We ran transition-state theory with Eckart tunneling on r2SCAN-D4//ωB97X-D3(BJ) on the gas-phase oxygen transfer Ru(C2H5)Cp(CO) + N2O → RuO(C2H5)Cp(CO) + N2 (remark: the same calculation in ωB97M-V missed its lab check on rates; needs a change of spin, so may be far slower) and found that its log10 of the high-pressure rate constant k∞ (cm³ molecule⁻¹ s⁻¹) on the singlet potential energy surface at T = 100 °C is -25.6, its log10 of the high-pressure rate constant k∞ (cm³ molecule⁻¹ s⁻¹) on the singlet potential energy surface at T = 200 °C is -23.0, its log10 of the high-pressure rate constant k∞ (cm³ molecule⁻¹ s⁻¹) on the singlet potential energy surface at T = 300 °C is -21.2 and its log10 of the high-pressure rate constant k∞ (cm³ molecule⁻¹ s⁻¹) on the singlet potential energy surface at T = 400 °C is -20.0.
We ran transition-state theory with Eckart tunneling on r2SCAN-D4//ωB97X-D3(BJ) on the gas-phase ligand exchange WF6 + TiCl4 → WClF5 + TiCl3F (remark: not checked against measurements) and found that its log10 of the bimolecular rate constant in cm³/(molecule·s) at 100 °C (high-pressure limit) is -23.3, its log10 of the bimolecular rate constant in cm³/(molecule·s) at 200 °C (high-pressure limit) is -21.5, its log10 of the bimolecular rate constant in cm³/(molecule·s) at 300 °C (high-pressure limit) is -20.3 and its log10 of the bimolecular rate constant in cm³/(molecule·s) at 400 °C (high-pressure limit) is -19.5.
We ran transition-state theory with Eckart tunneling on CCSD(T)//ωB97X-D3(BJ) on the gas-phase protolysis SiHCl3 + CH3OH → SiHCl2OCH3 + HCl (remark: the same calculation in ωB97M-V missed its lab check on rates) and found that its log10 of the bimolecular rate constant in cm³/(molecule·s) at 100 °C (high-pressure limit) is -22.3, its log10 of the bimolecular rate constant in cm³/(molecule·s) at 200 °C (high-pressure limit) is -20.6, its log10 of the bimolecular rate constant in cm³/(molecule·s) at 300 °C (high-pressure limit) is -19.5 and its log10 of the bimolecular rate constant in cm³/(molecule·s) at 400 °C (high-pressure limit) is -18.7.
We ran transition-state theory with Eckart tunneling on PBE0-D3(BJ)//ωB97X-D3(BJ) on the gas-phase silylation Si(CH3)3(N(CH3)2) + SiH4 → CH3Si(CH3)2SiH3 + HN(CH3)2 (remark: not checked against measurements) and found that its log10 of the bimolecular rate constant in cm³/(molecule·s) at 100 °C (high-pressure limit) is -38.0, its log10 of the bimolecular rate constant in cm³/(molecule·s) at 200 °C (high-pressure limit) is -32.8, its log10 of the bimolecular rate constant in cm³/(molecule·s) at 300 °C (high-pressure limit) is -29.4 and its log10 of the bimolecular rate constant in cm³/(molecule·s) at 400 °C (high-pressure limit) is -27.0.
We ran transition-state theory with Eckart tunneling on PBE0-D3(BJ)//ωB97X-D3(BJ) on the gas-phase ligand exchange MoH2Cp2 + SiH3N(CH3)2 → MoH(N(CH3)2)Cp2 + SiH4 (remark: not checked against measurements; part of the path wasn't followed, so the barrier may be higher) and found that its log10 of the bimolecular rate constant in cm³/(molecule·s) at 100 °C (high-pressure limit) is -48.1, its log10 of the bimolecular rate constant in cm³/(molecule·s) at 200 °C (high-pressure limit) is -41.4, its log10 of the bimolecular rate constant in cm³/(molecule·s) at 300 °C (high-pressure limit) is -37.0 and its log10 of the bimolecular rate constant in cm³/(molecule·s) at 400 °C (high-pressure limit) is -33.8.
We ran transition-state theory with Eckart tunneling on ωB97M-V//ωB97X-D3(BJ) on the formation of atomic Cu and CH₃I from CuI and CH₃ by gas-phase abstraction (remark: not checked against measurements) and found that its log10 of the bimolecular rate constant in cm³/(molecule·s) at 100 °C (high-pressure limit) is -17.9, its log10 of the bimolecular rate constant in cm³/(molecule·s) at 200 °C (high-pressure limit) is -16.8, its log10 of the bimolecular rate constant in cm³/(molecule·s) at 300 °C (high-pressure limit) is -16.1 and its log10 of the bimolecular rate constant in cm³/(molecule·s) at 400 °C (high-pressure limit) is -15.6.
We ran transition-state theory with Eckart tunneling on r2SCAN-D4//ωB97X-D3(BJ) on the ligand redistribution MoF₆(g) + Al(CH₃)₃(g) → Mo(CH₃)F₅(g) + Al(CH₃)₂F(g) (remark: not checked against measurements) and found that its log10 of the bimolecular rate constant in cm³/(molecule·s) at 100 °C (high-pressure limit) is -13.3, its log10 of the bimolecular rate constant in cm³/(molecule·s) at 200 °C (high-pressure limit) is -13.5, its log10 of the bimolecular rate constant in cm³/(molecule·s) at 300 °C (high-pressure limit) is -13.6 and its log10 of the bimolecular rate constant in cm³/(molecule·s) at 400 °C (high-pressure limit) is -13.7.
We ran transition-state theory with Eckart tunneling on ωB97M-V//ωB97X-D3(BJ) on the gas-phase protolysis PtCl2(CO)2 + HCOOH → Pt(HCOO)Cl(CO)2 + HCl (remark: this method missed its lab check on rates) and found that its log10 of the bimolecular rate constant in cm³/(molecule·s) at 100 °C (high-pressure limit) is -20.6, its log10 of the bimolecular rate constant in cm³/(molecule·s) at 200 °C (high-pressure limit) is -19.4, its log10 of the bimolecular rate constant in cm³/(molecule·s) at 300 °C (high-pressure limit) is -18.6 and its log10 of the bimolecular rate constant in cm³/(molecule·s) at 400 °C (high-pressure limit) is -18.0.
When the gas-phase abstraction reaction of Zn(C₂H₅)₂ with CH₃ to give Zn(CH₃CH)(C₂H₅) and CH₄ is calculated with transition-state theory with Eckart tunneling on r2SCAN-D4//ωB97X-D3(BJ), the log10 of the bimolecular rate constant in cm³/(molecule·s) at 100 °C (high-pressure limit) is -15.9, the log10 of the bimolecular rate constant in cm³/(molecule·s) at 200 °C (high-pressure limit) is -15.3, the log10 of the bimolecular rate constant in cm³/(molecule·s) at 300 °C (high-pressure limit) is -14.9 and the log10 of the bimolecular rate constant in cm³/(molecule·s) at 400 °C (high-pressure limit) is -14.5.
When the gas-phase protolysis Ir(acac)(CO)2 + HN(CH3)2 → Ir(N(CH3)2)(CO)2 + Hacac (Hacac: acetylacetone (enol), acac: acetylacetonate) is calculated with transition-state theory with Eckart tunneling on ωB97M-V//ωB97X-D3(BJ) (remark: this method missed its lab check on rates; a lower saddle may exist), the log10 of the bimolecular rate constant in cm³/(molecule·s) at 100 °C (high-pressure limit) is -28.4, the log10 of the bimolecular rate constant in cm³/(molecule·s) at 200 °C (high-pressure limit) is -25.5, the log10 of the bimolecular rate constant in cm³/(molecule·s) at 300 °C (high-pressure limit) is -23.6 and the log10 of the bimolecular rate constant in cm³/(molecule·s) at 400 °C (high-pressure limit) is -22.3.
We ran transition-state theory with Eckart tunneling on PW6B95-D3(BJ)//ωB97X-D3(BJ) on the gas-phase reaction Al(CH3)3 + Si(OH)3(Si(OH)3) → Al(Si(OH)3)(CH3)2 + Si(OH)3(CH3) (second reactant: a molecular model of an oxygen vacancy, which is an Si-Si bond; surface modeled: silica) (remark: not checked against measurements; the pair has a much lower bound form, so the molecule may stay on the site instead; another of the model's groups binds in the highest saddle, which may lie too low) and found that its log10 of the bimolecular rate constant in cm³/(molecule·s) at 100 °C (high-pressure limit) is -23.7, its log10 of the bimolecular rate constant in cm³/(molecule·s) at 200 °C (high-pressure limit) is -22.1, its log10 of the bimolecular rate constant in cm³/(molecule·s) at 300 °C (high-pressure limit) is -21.0 and its log10 of the bimolecular rate constant in cm³/(molecule·s) at 400 °C (high-pressure limit) is -20.2.
When the gas-phase oxygen atom transfer (OAT) reaction of Co(CO)₂(NO) with N₂O forming CoO(CO)₂(NO) and N₂ is calculated with transition-state theory with Eckart tunneling on ωB97M-V//ωB97X-D3(BJ) (remark: this method missed its lab check on rates; spin-contaminated; a lower saddle may exist; one step's saddle wasn't found in DFT; needs a change of spin, so may be far slower), the log10(k∞/cm³ molecule⁻¹ s⁻¹) at 100 °C on the triplet surface is -27.5, the log10(k∞/cm³ molecule⁻¹ s⁻¹) at 200 °C on the triplet surface is -24.3, the log10(k∞/cm³ molecule⁻¹ s⁻¹) at 300 °C on the triplet surface is -22.2 and the log10(k∞/cm³ molecule⁻¹ s⁻¹) at 400 °C on the triplet surface is -20.7.
We ran transition-state theory with Eckart tunneling on r2SCAN-D4//ωB97X-D3(BJ) on the protonolysis reaction SiBr₄(g) + N₂H₄(g) → SiBr₃NHNH₂(g) + HBr(g) (remark: the same calculation in ωB97M-V missed its lab check on rates) and found that its log10 of the bimolecular rate constant in cm³/(molecule·s) at 100 °C (high-pressure limit) is -18.6, its log10 of the bimolecular rate constant in cm³/(molecule·s) at 200 °C (high-pressure limit) is -17.7, its log10 of the bimolecular rate constant in cm³/(molecule·s) at 300 °C (high-pressure limit) is -17.1 and its log10 of the bimolecular rate constant in cm³/(molecule·s) at 400 °C (high-pressure limit) is -16.6.
When the gas-phase ligand exchange Rh(C2H4)2Cp + AlH3 → RhH(C2H4)2 + AlH2Cp is calculated with transition-state theory with Eckart tunneling on r2SCAN-D4//ωB97X-D3(BJ) (remark: not checked against measurements), the log10 of the bimolecular rate constant in cm³/(molecule·s) at 100 °C (high-pressure limit) is -17.9, the log10 of the bimolecular rate constant in cm³/(molecule·s) at 200 °C (high-pressure limit) is -15.9, the log10 of the bimolecular rate constant in cm³/(molecule·s) at 300 °C (high-pressure limit) is -15.2 and the log10 of the bimolecular rate constant in cm³/(molecule·s) at 400 °C (high-pressure limit) is -15.0.
We ran transition-state theory with Eckart tunneling on r2SCAN-D4//ωB97X-D3(BJ) on the gas-phase reaction Ru(C2H5)Cp(CO) + SiH3OH → RuH(OSiH3)(C2H5)Cp(CO) (second reactant: a molecular model of a lone silanol, in its smallest model; surface modeled: silica) (remark: not checked against measurements) and found that its log10 of the bimolecular rate constant in cm³/(molecule·s) at 100 °C (high-pressure limit) is -23.2, its log10 of the bimolecular rate constant in cm³/(molecule·s) at 200 °C (high-pressure limit) is -21.6, its log10 of the bimolecular rate constant in cm³/(molecule·s) at 300 °C (high-pressure limit) is -20.4 and its log10 of the bimolecular rate constant in cm³/(molecule·s) at 400 °C (high-pressure limit) is -19.6.
We ran transition-state theory with Eckart tunneling on ωB97M-V//ωB97X-D3(BJ) on the gas-phase protolysis TiCl4 + CH3OH → Ti(CH3O)Cl3 + HCl (remark: this method missed its lab check on rates) and found that its log10 of the bimolecular rate constant in cm³/(molecule·s) at 100 °C (high-pressure limit) is -16.4, its log10 of the bimolecular rate constant in cm³/(molecule·s) at 200 °C (high-pressure limit) is -15.8, its log10 of the bimolecular rate constant in cm³/(molecule·s) at 300 °C (high-pressure limit) is -15.4 and its log10 of the bimolecular rate constant in cm³/(molecule·s) at 400 °C (high-pressure limit) is -15.0.
When the ligand redistribution SiHCl₃(g) + SiH₂Cl₂(g) → SiCl₄(g) + SiH₃Cl(g) is calculated with transition-state theory with Eckart tunneling on CCSD(T)//ωB97X-D3(BJ) (remark: not checked against measurements), the log10 of the bimolecular rate constant in cm³/(molecule·s) at 100 °C (high-pressure limit) is -42.5, the log10 of the bimolecular rate constant in cm³/(molecule·s) at 200 °C (high-pressure limit) is -36.6, the log10 of the bimolecular rate constant in cm³/(molecule·s) at 300 °C (high-pressure limit) is -32.7 and the log10 of the bimolecular rate constant in cm³/(molecule·s) at 400 °C (high-pressure limit) is -30.0.
When the gas-phase reaction HfCl4 + cyclo[OSiH2OSiH2] → Hf(OSiH2OSiH2Cl)Cl3 (second reactant: a molecular model of a siloxane ring of two Si; surface modeled: silica) is calculated with transition-state theory with Eckart tunneling on CCSD(T)//ωB97X-D3(BJ) (remark: not checked against measurements; overstated, as the saddle lies below the reactants; its basis overbinds saddles with such heavy atoms, so the barrier is probably too low), the log10 of the bimolecular rate constant in cm³/(molecule·s) at 100 °C (high-pressure limit) is -9.6, the log10 of the bimolecular rate constant in cm³/(molecule·s) at 200 °C (high-pressure limit) is -9.7, the log10 of the bimolecular rate constant in cm³/(molecule·s) at 300 °C (high-pressure limit) is -10.1 and the log10 of the bimolecular rate constant in cm³/(molecule·s) at 400 °C (high-pressure limit) is -10.5.
We ran transition-state theory with Eckart tunneling on PBE0-D3(BJ)//ωB97X-D3(BJ) on the gas-phase ligand exchange Pt(MeCp)(CH3)3 + Al(CH3)2Cl → Pt(MeCp)(CH3)2Cl + Al(CH3)3 (remark: not checked against measurements) and found that its log10 of the bimolecular rate constant in cm³/(molecule·s) at 100 °C (high-pressure limit) is -27.1, its log10 of the bimolecular rate constant in cm³/(molecule·s) at 200 °C (high-pressure limit) is -24.8, its log10 of the bimolecular rate constant in cm³/(molecule·s) at 300 °C (high-pressure limit) is -23.2 and its log10 of the bimolecular rate constant in cm³/(molecule·s) at 400 °C (high-pressure limit) is -22.1.
When the protonolysis reaction MoF₅(g) + HCl(g) → MoClF₄(g) + HF(g) is calculated with transition-state theory with Eckart tunneling on ωB97M-V//ωB97X-D3(BJ) (remark: this method missed its lab check on rates), the log10 of the bimolecular rate constant in cm³/(molecule·s) at 100 °C (high-pressure limit) is -14.5, the log10 of the bimolecular rate constant in cm³/(molecule·s) at 200 °C (high-pressure limit) is -14.3, the log10 of the bimolecular rate constant in cm³/(molecule·s) at 300 °C (high-pressure limit) is -14.1 and the log10 of the bimolecular rate constant in cm³/(molecule·s) at 400 °C (high-pressure limit) is -13.9.
When the gas-phase reaction NH3 + SiH(OSiH3)3 → H2 + Si(NH2)(OSiH3)3 (second reactant: a molecular model of a hydride; surface modeled: silica) is calculated with transition-state theory with Eckart tunneling on PBE0-D3(BJ)//ωB97X-D3(BJ) (remark: not checked against measurements), the log10 of the bimolecular rate constant in cm³/(molecule·s) at 100 °C (high-pressure limit) is -31.9, the log10 of the bimolecular rate constant in cm³/(molecule·s) at 200 °C (high-pressure limit) is -28.1, the log10 of the bimolecular rate constant in cm³/(molecule·s) at 300 °C (high-pressure limit) is -25.5 and the log10 of the bimolecular rate constant in cm³/(molecule·s) at 400 °C (high-pressure limit) is -23.7.
We ran transition-state theory with Eckart tunneling on PW6B95-D3(BJ)//ωB97X-D3(BJ) on the protonolysis reaction MoCl₄(g) + CH₃OH(g) → Mo(CH₃O)Cl₃(g) + HCl(g) (remark: the same calculation in ωB97M-V missed its lab check on rates) and found that its log10 of the bimolecular rate constant in cm³/(molecule·s) at 100 °C (high-pressure limit) is -14.7, its log10 of the bimolecular rate constant in cm³/(molecule·s) at 200 °C (high-pressure limit) is -14.4, its log10 of the bimolecular rate constant in cm³/(molecule·s) at 300 °C (high-pressure limit) is -14.2 and its log10 of the bimolecular rate constant in cm³/(molecule·s) at 400 °C (high-pressure limit) is -14.0.
When the gas-phase silylation Ir(MeCp)(cod) + SiH4 → Ir(SiH3)(cod) + MeCpH (MeCpH: 1-methylcyclopentadiene, cod: 1,5-cyclooctadiene) is calculated with transition-state theory with Eckart tunneling on PW6B95-D3(BJ)//ωB97X-D3(BJ) (remark: not checked against measurements; in ωB97M-V at 300 °C it's limited by the products' separation, so only an upper bound), the log10 of the bimolecular rate constant in cm³/(molecule·s) at 100 °C (high-pressure limit) is -33.8, the log10 of the bimolecular rate constant in cm³/(molecule·s) at 200 °C (high-pressure limit) is -28.2, the log10 of the bimolecular rate constant in cm³/(molecule·s) at 300 °C (high-pressure limit) is -25.4 and the log10 of the bimolecular rate constant in cm³/(molecule·s) at 400 °C (high-pressure limit) is -23.6.
When the reaction AlH(CH₃)₂(g) + SiH₂Cl₂(g) → AlH(SiHCl₂)(CH₃)(g) + CH₄(g) is calculated with transition-state theory with Eckart tunneling on ωB97M-V//ωB97X-D3(BJ) (remark: not checked against measurements), the log10 of the bimolecular rate constant in cm³/(molecule·s) at 100 °C (high-pressure limit) is -32.6, the log10 of the bimolecular rate constant in cm³/(molecule·s) at 200 °C (high-pressure limit) is -28.9, the log10 of the bimolecular rate constant in cm³/(molecule·s) at 300 °C (high-pressure limit) is -26.3 and the log10 of the bimolecular rate constant in cm³/(molecule·s) at 400 °C (high-pressure limit) is -24.5.
When the conversion of Ir(acac)(CO) to IrH(acac)(NH₂)(CO) by vapor-phase oxidative addition of NH₃ (acac: acetylacetonate) is calculated with transition-state theory with Eckart tunneling on PW6B95-D3(BJ)//ωB97X-D3(BJ) (remark: the same calculation in ωB97M-V missed its lab check on rates; in ωB97M-V at 300 °C it's limited by collisions, so only an upper bound; overstated, as the saddle lies below the reactants; may be far slower at low pressure; the pair may be trapped as a complex), the log10 of the bimolecular rate constant in cm³/(molecule·s) at 100 °C (high-pressure limit) is -9.3, the log10 of the bimolecular rate constant in cm³/(molecule·s) at 200 °C (high-pressure limit) is -9.2, the log10 of the bimolecular rate constant in cm³/(molecule·s) at 300 °C (high-pressure limit) is -9.3 and the log10 of the bimolecular rate constant in cm³/(molecule·s) at 400 °C (high-pressure limit) is -9.5.
We ran transition-state theory with Eckart tunneling on ωB97M-V//ωB97X-D3(BJ) on the gas-phase reaction Hf(N(CH3)2)4 + cyclo[NHSiH2NHSiH2] → Hf(cyclo[NSiH2NHSiH2])(N(CH3)2)3 + HN(CH3)2 (second reactant: a molecular model of a silazane ring of two Si; surface modeled: silicon nitride) (remark: not checked against measurements; a structure keeps a stray imaginary mode; overstated, as the saddle lies below the reactants) and found that its log10 of the bimolecular rate constant in cm³/(molecule·s) at 100 °C (high-pressure limit) is -15.2, its log10 of the bimolecular rate constant in cm³/(molecule·s) at 200 °C (high-pressure limit) is -15.3, its log10 of the bimolecular rate constant in cm³/(molecule·s) at 300 °C (high-pressure limit) is -15.3 and its log10 of the bimolecular rate constant in cm³/(molecule·s) at 400 °C (high-pressure limit) is -15.2.
When the gas-phase reaction Si(CH3)3(OCH3) + Si(CH3)(OSiH3)3 → Si(CH3)4 + Si(OCH3)(OSiH3)3 (second reactant: a molecular model of a methyl; surface modeled: a low-k organosilicate) is calculated with transition-state theory with Eckart tunneling on PBE0-D3(BJ)//ωB97X-D3(BJ) (remark: not checked against measurements), the log10 of the bimolecular rate constant in cm³/(molecule·s) at 100 °C (high-pressure limit) is -50.1, the log10 of the bimolecular rate constant in cm³/(molecule·s) at 200 °C (high-pressure limit) is -43.3, the log10 of the bimolecular rate constant in cm³/(molecule·s) at 300 °C (high-pressure limit) is -38.9 and the log10 of the bimolecular rate constant in cm³/(molecule·s) at 400 °C (high-pressure limit) is -35.7.
When the ligand redistribution GeCl₄(g) + SiH(CH₃)₃(g) → GeHCl₃(g) + SiCl(CH₃)₃(g) is calculated with transition-state theory with Eckart tunneling on CCSD(T)//ωB97X-D3(BJ) (remark: not checked against measurements; its basis overbinds saddles with such heavy atoms, so the barrier is probably too low), the log10 of the bimolecular rate constant in cm³/(molecule·s) at 100 °C (high-pressure limit) is -36.1, the log10 of the bimolecular rate constant in cm³/(molecule·s) at 200 °C (high-pressure limit) is -31.5, the log10 of the bimolecular rate constant in cm³/(molecule·s) at 300 °C (high-pressure limit) is -28.4 and the log10 of the bimolecular rate constant in cm³/(molecule·s) at 400 °C (high-pressure limit) is -26.3.
When the gas-phase reaction Hf(N(CH3)2)3Cp + cyclo[CH2SiH2CH2SiH2] → Hf(CH2SiH2CH2SiH2N(CH3)2)(N(CH3)2)2Cp (second reactant: a molecular model of a carbosilane ring of two Si; surface modeled: a low-k organosilicate) is calculated with transition-state theory with Eckart tunneling on r2SCAN-D4//ωB97X-D3(BJ) (remark: not checked against measurements; another of the model's groups binds in the highest saddle, which may lie too low), the log10 of the bimolecular rate constant in cm³/(molecule·s) at 100 °C (high-pressure limit) is -26.5, the log10 of the bimolecular rate constant in cm³/(molecule·s) at 200 °C (high-pressure limit) is -24.7, the log10 of the bimolecular rate constant in cm³/(molecule·s) at 300 °C (high-pressure limit) is -23.4 and the log10 of the bimolecular rate constant in cm³/(molecule·s) at 400 °C (high-pressure limit) is -22.5.
We ran transition-state theory with Eckart tunneling on ωB97M-V//ωB97X-D3(BJ) on the protonolysis reaction NbCl₅ + (CH₃)₂NNH₂ → Nb(CH₃N(CH₃)NH)Cl₄ + HCl in the gas phase (remark: this method missed its lab check on rates; overstated, as the saddle lies below the reactants) and found that its log10 of the bimolecular rate constant in cm³/(molecule·s) at 100 °C (high-pressure limit) is -13.5, its log10 of the bimolecular rate constant in cm³/(molecule·s) at 200 °C (high-pressure limit) is -13.9, its log10 of the bimolecular rate constant in cm³/(molecule·s) at 300 °C (high-pressure limit) is -14.1 and its log10 of the bimolecular rate constant in cm³/(molecule·s) at 400 °C (high-pressure limit) is -14.2.
When gas-phase abstraction from TiI₄ by atomic hydrogen to form TiI₃ and HI is calculated with transition-state theory with Eckart tunneling on CCSD(T)//ωB97X-D3(BJ) (remark: not checked against measurements; its basis overbinds saddles with such heavy atoms, so the barrier is probably too low), the log10 of the bimolecular rate constant in cm³/(molecule·s) at 100 °C (high-pressure limit) is -10.5, the log10 of the bimolecular rate constant in cm³/(molecule·s) at 200 °C (high-pressure limit) is -10.3, the log10 of the bimolecular rate constant in cm³/(molecule·s) at 300 °C (high-pressure limit) is -10.2 and the log10 of the bimolecular rate constant in cm³/(molecule·s) at 400 °C (high-pressure limit) is -10.1.
We ran transition-state theory with Eckart tunneling on r2SCAN-D4//ωB97X-D3(BJ) on the gas-phase reaction Ru(C2H5)Cp(CO) + Si(NH2)4 → RuH(NHSi(NH2)3)(C2H5)Cp(CO) (second reactant: a molecular model of an amino group; surface modeled: silicon nitride) (remark: not checked against measurements) and found that its log10 of the bimolecular rate constant in cm³/(molecule·s) at 100 °C (high-pressure limit) is -24.8, its log10 of the bimolecular rate constant in cm³/(molecule·s) at 200 °C (high-pressure limit) is -22.8, its log10 of the bimolecular rate constant in cm³/(molecule·s) at 300 °C (high-pressure limit) is -21.5 and its log10 of the bimolecular rate constant in cm³/(molecule·s) at 400 °C (high-pressure limit) is -20.6.